crystal	symmetry	system	functional	remark	result	experiment
NaCl-type SnAs	-	-	HSE06 hybrid DFT	not checked against measurements	Sharvin conductance per unit area through the (001) plane 0.693 ×10¹⁵ S/m²; Sharvin conductance per unit area through the (110) plane 0.794 ×10¹⁵ S/m²; Sharvin conductance per unit area through the (111) plane 0.840 ×10¹⁵ S/m²; ballistic conductance per area, mean over all planes 0.781 ×10¹⁵ S/m²	-
substitutional OH on the Se site in a freestanding 2H-WSe2 monolayer	-	-	r2SCAN+rVV10	a lower bound, as the guest's own compounds aren't counted; not checked against measurements	formation energy of the defect in its neutral state, W-rich, with O from O2 gas and H from H2 gas -1.12 eV; formation energy of the defect in its neutral state, Se-rich, with O from O2 gas and H from H2 gas -0.31 eV	-
pristine Rh(111)	-	surface Rh atom (bonded to 9 Rh, and to Cl and Al of the adsorbate; 0.1 Å above the adsorbate-free surface's top heavy atom; one of 2 alike) beside intact adsorbed AlCl3, surface coverage 1.01 nm⁻²	PBEsol ΔSCF on r2SCAN+rVV10 geometries	its lab check passed, but had no case like this; at best metastable, as a reacted form is lower	Rh 3d5/2 binding energy (referenced to the Fermi level, calibrated to one measured line) 306.98 eV; ΔBE(Rh 3d5/2) vs. the substrate peak -0.24 eV	-
two-atom system of uncharged Li and Nb in free space	-	lowest-lying state found, unrestricted orbitals	scalar-relativistic CCSD(T)	unlike r2SCAN's	number of spin-up minus spin-down electrons with the atoms 0.45 Å apart 0.00; number of spin-up minus spin-down electrons with the atoms 0.5 Å apart 0.00; number of spin-up minus spin-down electrons with the atoms 1.3 Å apart 0.00; number of spin-up minus spin-down electrons with the atoms 1.4 Å apart 0.00; number of spin-up minus spin-down electrons with the atoms 1.5 Å apart 0.00; number of spin-up minus spin-down electrons with the atoms 1.6 Å apart 0.00	-
Si2H6/NiSi(111) adsorption system (Ni/Si-terminated, precovered with 2.6 Si atoms nm⁻²)	-	in-plane cell area 1.16 nm²	r2SCAN+rVV10//rev-vdW-DF2	the same calculation in rev-vdW-DF2 missed its lab check on clean surfaces; an adsorbed state may be short-lived; it binds differently on the clean surface	coverage-induced change in adsorption energy from the clean surface (positive if weaker) 0.23 eV	-
the reaction BH2OC(CH3)(CHC(CH3)(O))* → BHOC(CH3)(CHC(CH3)(O))* + H* on Mo(111)	-	-	optB88-vdW//rev-vdW-DF2	the same calculation in rev-vdW-DF2 missed its lab check	forward barrier E_a,fwd, referenced to the adsorbed reactant 0.07 eV; transition-state energy referenced to the vapour-phase reactant -2.79 eV	-
amorphous ZrSiO4	-	reaction Zr-O + H2O → Zr-OH + H-O of one molecule with one Zr-O bond, at one 2.02 Å bond picked for a low product, with the attacked Zr bonded to 6 O, and the leaving O to 3 Zr at angles of 92° and 159° to the bond	PBE0-D3(BJ) on r2SCAN+rVV10 geometries	the same calculation in r2SCAN+rVV10 missed its lab check on reaction energies; a learned potential made the glass; other bonds change too; the search is unsure in glasses with a metal; the attacked bond doesn't fully break	energy of the product minus that of the free molecule plus the empty glass -1.47 eV	-
amorphous mixed oxide of indium, gallium and zinc in the atomic proportions 5:1:6	-	Zn atom (bonded to 4 O; 3.81 Å from the defect) at an O vacancy (charge 0; the missing O was bonded to 2 In and 2 Zn; nearest metals Zn at 2.1 Å, In at 2.3 Å, Zn at 2.3 Å, In at 2.5 Å and Zn at 2.9 Å)	r2SCAN meta-GGA	such values missed their lab check; a learned potential made the glass; it may ionize in a larger cell	⁶⁷Zn quadrupolar coupling constant C_Q -11.1 MHz; asymmetry parameter η of the electric field gradient tensor 0.65	-
quartz (SiO2)	P3221, No. 154	oxygen-site selenium (Se_{O}), charge +1, spin 1/2, about C1 symmetry, nucleus: Si with 3 O at 1.58 to 1.59 Å and 1 Se at 2.28 Å, 2.28 Å from the atom with the most spin, mean of 2 alike	DD-PBE0 on HSE06 geometries	-	integrated spin magnetization in the atom's Voronoi volume -0.001 electrons	-
Lu2Pd2In	P4/mbm	r2SCAN structure	r2SCAN + Boltzmann transport with a constant relaxation time	this method missed its lab check on Hall coefficients for a constant mean free path	initial slope dρ_H/dB of the ordinary Hall resistivity for B ∥ a at 295 K (negative if electron-like) -1.61 ×10⁻¹⁰ m³/C; initial slope dρ_H/dB of the ordinary Hall resistivity at 295 K for B ∥ c (negative if electron-like) -7.46 ×10⁻¹⁰ m³/C; 295 K ordinary Hall coeff. (low field, avg. over directions, − for electrons, + for holes) -3.56 ×10⁻¹⁰ m³/C	-
CH2CCH2 on Ni-terminated δ-Ni2Si(100), axes b < a < c	-	-	r2SCAN+rVV10//rev-vdW-DF2	the same calculation in rev-vdW-DF2 missed its lab check on binding energies	adsorption Gibbs free energy ΔG_ads(T, p) at T = 200 °C and p = 10 Pa, harmonic approximation -0.67 eV; adsorption Gibbs free energy ΔG_ads(T, p) at T = 300 °C and p = 10 Pa, harmonic approximation -0.41 eV; adsorption Gibbs free energy ΔG_ads(T, p) at T = 400 °C and p = 10 Pa, harmonic approximation -0.15 eV	-
diamond cubic Si	Fd-3m	interstitial Ta, net spin 1 μB at charge 0 and 0 μB at charge -1	HSE06 hybrid DFT	-	transition level ε(0/1-) measured from the VBM 0.98 eV; transition level ε(0/1-) measured down from the CBM 0.16 eV	Si (Fd-3m): defect level below the conduction band 0.22 eV (for Ta, acceptor, probably interstitial), defect level below the conduction band 0.22 eV (for Ta, acceptor, interstitial)
bare NiAl(110) surface	-	surface Al atom (bonded to 6 Ni and 2 Al, and to Cl of the adsorbate; 0.2 Å above the adsorbate-free surface's top heavy atom; one of 2 alike) beside intact adsorbed InCl3, surface coverage 1.08 nm⁻²	r2SCAN on r2SCAN+rVV10 geometries	-	Q_Bader of Al (ground state) 1.76 e; atoms-in-molecules (AIM) charge on Al with the core vacancy present and its charge counted 0.37 e	-
amorphous mixed oxide of indium, gallium and zinc in the atomic proportions 5:1:3	-	O atom (of a hydroxyl; neighbours In at 2.19 Å (which has 6 O), In at 2.21 Å (6 O), In at 2.44 Å (6 O); H at 0.966 Å; 0.97 Å from the defect) at interstitial H (charge +1; as a hydroxyl; nearest metals Zn at 2.3 Å, In at 2.6 Å, In at 2.7 Å, In at 2.7 Å and Zn at 3.0 Å)	r2SCAN meta-GGA	such values missed their lab check; a learned potential made the glass	¹⁷O NMR quadrupolar coupling parameter C_Q -7.13 MHz; asymmetry parameter η of the electric field gradient tensor 0.56	-
amorphous Ga2O3	-	O atom (bonded to 3 Ga; 2.50 Å from the defect) at an O vacancy holding one H (charge +1; as H on metal; the missing O was bonded to 3 Ga; nearest metals Ga at 1.7 Å, Ga at 1.8 Å, Ga at 2.4 Å, Ga at 3.0 Å and Ga at 3.1 Å)	LAK on r2SCAN geometries	such values missed their lab check; a learned potential made the glass; includes a lasting rearrangement of the glass	¹⁷O NMR quadrupolar coupling parameter C_Q 3.59 MHz	-
Ge(001) surface with a 2×1 surface unit cell and H termination	-	neutral C atom on Ge's site, A = 1.28 nm² per surface cell	RPBE//r2SCAN+rVV10	r2SCAN+rVV10 missed its lab check	energy of the atom in the sixth layer relative to the ninth layer -0.03 eV	-
the gas-phase abstraction WOCl4 + SiCl3 → WOCl3 + SiCl4	-	-	ωB97X-D3(BJ)	-	internuclear separation of the reacting W–Cl bond in the first reactant 2.28 Å; Mayer bond order in reactant 1 of the W–Cl bond involved in the reaction 1.10; net charge on the W atom in reactant 1 by Hirshfeld partitioning 0.69 e	-
Ti(cyclo[CCHCHCHCH])(CH3)2Cp adsorbed on N/Ti-terminated TiN(100)	-	-	RPBE//rev-vdW-DF2	the same calculation in rev-vdW-DF2 missed its lab check	formation energy E_f with respect to solid titanium and gaseous CH4 and H2 15.02 eV	-
CH3OH* → CH3O* + H* on ethylbenzene-precovered Ru(0001) (1.3 molecules/nm²)	-	1.59 nm² cell, PhEt: ethylbenzene	harmonic transition-state theory on RPBE//rev-vdW-DF2	-	log10 of the rate constant of the forward reaction in s⁻¹ at 200 °C 7.0; log10 of the rate constant of the forward reaction in s⁻¹ at 300 °C 8.0; log10 of the rate constant of the forward reaction in s⁻¹ at 400 °C 8.7; log10 of the backward rate constant in site⁻¹ s⁻¹ at 300 °C and unit coverages 4.1	-
HfO2	P21/c	baddeleyite structure, axes a < b < c, β = 100°, in compression along [100], other stresses relaxed	RPBE	-	compressive Cauchy stress at a compressive strain of 12% 18.1 GPa; compressive Cauchy stress at a compressive strain of 14% 18.0 GPa; compressive Cauchy stress at a compressive strain of 16% 16.4 GPa	-
amorphous SiCN:H dielectric whose H atomic fraction is 21% (represented by Si46N32C26H28)	-	reaction Si-C + HF → Si-F + H-C of one molecule with one Si-C bond, at one 1.96 Å bond picked for a low transition state, with the attacked Si bonded to 1 N and 3 C, and the leaving C to 4 Si at angles of 85°, 110° and 132° to the bond, at the transition state	r2SCAN+rVV10	the glass is a bond-switching model	imaginary normal-mode frequency with the remainder of the glass matrix immobilized 243 cm-1; Si(attacked)–C(leaving) distance 2.17 Å; Si···F separation of the attacked centre and the guest molecule's F 2.26 Å; F(molecule)–H(transferred) distance 1.37 Å; internuclear distance r from the migrating H to the leaving-group C 1.23 Å	-
HCl/α-Al2O3(1-102) adsorption system, bare surface	-	adsorbed without dissociation, 0.82/nm²	r2SCAN+rVV10	at best metastable, as a reacted form is lower in r2SCAN+rVV10	Q_Bader(adsorbate), net 0.00 e; shift in the local vacuum level above the surface upon adsorption -0.42 eV	-
β-Si3N4	-	silicon-site cadmium (Cd_{Si}), μ_tot(q = -1) = 1 μB, μ_tot(q = -2) = 0 μB	DD-r2SCAN	such values missed their lab check	lattice relaxation energy in charge state -1, starting from the relaxed structure of charge state -2 0.84 eV; Huang–Rhys factor in charge state -1, starting from the geometry of charge state -2 14; effective phonon energy ħΩ in charge state -1, along the -1/-2 configuration coordinate 52 meV; lattice relaxation energy in charge state -2, starting from the relaxed structure of charge state -1 0.95 eV; Huang–Rhys factor in charge state -2, starting from the geometry of charge state -1 14; effective phonon energy ħΩ in charge state -2, along the -1/-2 configuration coordinate 60 meV	-
InP	-	indium-site arsenic (As_{In}), charge state +2	r2SCAN meta-GGA	-	As off-site displacement Δr 0.00 Å	-
amorphous mixed oxide of indium, gallium and zinc in the atomic proportions 1:1:4	-	Zn atom (bonded to 4 O; 3.53 Å from the defect) at an O vacancy holding one H (charge -1; as H on metal; the missing O was bonded to 4 Zn; nearest metals Zn at 1.9 Å, Zn at 2.1 Å, Zn at 2.1 Å, Zn at 2.8 Å and Zn at 3.0 Å)	LAK on r2SCAN geometries	such values missed their lab check; a learned potential made the glass; it may ionize in a larger cell; metals trap two of the electrons, and in HSE06 such forms are almost never as stable as charge +1	⁶⁷Zn quadrupolar coupling constant C_Q 27.2 MHz	-
Ti-terminated C49 TiSi2(010) / 3.2 O atoms per nm² / Si2-terminated C49 TiSi2(010) junction	-	stacking from bottom to top, close-packed rows parallel	r2SCAN meta-GGA	an idealized interface	mean Bader net charge q of the O atoms in the interfacial layer -1.44 e; minimum O-Si internuclear distance 1.72 Å; minimum O-Ti internuclear distance 1.87 Å	-
Cu-Cu contact between fcc (001) faces with interfacial C at 7 at/nm²	-	stacking from bottom to top, close-packed rows parallel	r2SCAN + Landauer transport	this method missed its lab check on sharp joins of pure metals; an idealized interface	RA 0.497 fΩ m²; mean reflection coefficient for electrons 35.6 %; Landauer conductance per unit area 0.7159 ×10¹⁵ S/m²	-
gaseous GeH2I	-	name: iodogermyl radical	PBE0-D3(BJ)//ωB97X-D3(BJ)	not checked against measurements	vertical ionisation energy (VIE) 8.45 eV; adiabatic ionisation energy 7.72 eV; adiabatic electron affinity 2.45 eV	-
amorphous Ta2O5	-	one Ar atom, at one cell's lowest site, centred 2.51 Å from the nearest atom of the undisturbed glass, closest contact Ar to O 2.74 Å	r2SCAN+rVV10	not checked against measurements; a learned potential made the glass	insertion energy (from the gas phase, negative when bound) 0.23 eV; zero-point energy (ZPE) contribution to the energy of solution 0.03 eV	-
splitting of a free HfF(NH3) molecule into neutral Hf(NH3) and F fragments	-	-	PBE0-D3(BJ)//ωB97X-D3(BJ)	not checked against measurements	D_0 7.03 eV	-
pristine Co(0001)	-	C atom (in C6H6N; bonded to N and 2 C, and to Co of the surface) of the adsorbed product of the step aniline → NHPh* + H* (aniline dissociates at a bond to H), surface coverage 1.19 nm⁻²	r2SCAN on r2SCAN+rVV10 geometries	the product may have lower forms	Q_Bader of C (ground state) 0.35 e; atoms-in-molecules (AIM) charge on C with the core vacancy present and its charge counted -0.85 e; gain in QTAIM electron population of the adsorbate due to the core hole (exaggerates the charge transfer) 0.89	-
Al3Ti	I4/mmm	(213) surface, outer planes as cut: Al/Al/Ti/Al at depths of 0.0/0.4/0.7/1.1 Å, axes: 3.8 × 3.8 × 8.6 Å	rev-vdW-DF2	not checked against measurements	work function Φ 4.16 eV	-